First-principles data

Formula	Symmetry	System	Method	Remark	Result
Cd2Hg3STe4	Cm	neutral Te vacancy (site 4 of 4), 30-atom cell, from the pure elements	PET-MAD-S 1.6 (machine-learned potential)	-	formation energy E_f 1.33 eV
Ca2IrCuN	P4/mmm	neutral Cu vacancy, 30-atom cell, from the pure elements	r2SCAN+SOC	doubtful: it includes the strain energy of another functional's geometry	formation energy E_f -0.16 eV
BaBi3	C2/m, No. 12	-	r²SCAN	-	mean atomic volume 38.3 Å^3/atom
InO3Rh perovskite	-	-	GGA-PBEsol	-	ΔE_f -1.15 eV atom⁻¹